DFT results

With LAK on r2SCAN geometries, we obtain for Ge (Fd-3m) with P on 1.56% of the Ge sites (6.8×10²⁰ cm⁻³) (periodic array of neutral dopants, at the undoped r2SCAN lattice, no spin-orbit coupling, conduction band edge taken at L) (remark: the same calculation in HSE06 missed its lab check) a theoretical ΔEg (undoped host, same electron density, jellium background) of -0.007 eV.

With optB88-vdW//rev-vdW-DF2, we obtain for BOC(CF3)(CHC(CF3)(O)) adsorbed on Ir(211) (remark: the same calculation in rev-vdW-DF2 missed its lab check) a ΔEf (references: BH3(g), H2O(g), CH4(g), HF(g), H2(g)) of 4.96 eV.